Simulation summary

rhombohedral Ba2LaRuO6 (barium lanthanum ruthenium oxide) (R-3, no. 148) by PBEsol+DMFT (remark: not the ground state) => largest long-lived d-shell local moment in the paramagnetic state 2.404 μ_B, instantaneous d-shell moment (maximum over sites) 2.715 μ_B
Rh8Co (I4/mmm) by PBEsol+DMFT (remark: not the ground state) => largest long-lived d-shell local moment in the paramagnetic state 0.710 μ_B, instantaneous d-shell moment (maximum over sites) 1.686 μ_B, ratio of the quasiparticle effective mass to the band mass 1.371